Simulation summary

Calculations on the transition state of the gas-phase reaction Al(CH3CH(CH3)O)(CH3)2 + Si(OH)3(Si(OH)3) → Al(CH3CH(CH3)O)(Si(OH)3)(CH3) + Si(OH)3(CH3) (singlet path, step 2 of 2; second reactant: a molecular model of an oxygen vacancy, which is an Si-Si bond; surface modeled: silica) with ωB97X-D3(BJ) (remark: another of the model's groups binds in the highest saddle, which may lie too low) yield an Al-Si Mayer bond order (extra bond between the reactants) of 0.12 and a Hirshfeld charge of the first reactant fragment of -0.13 e.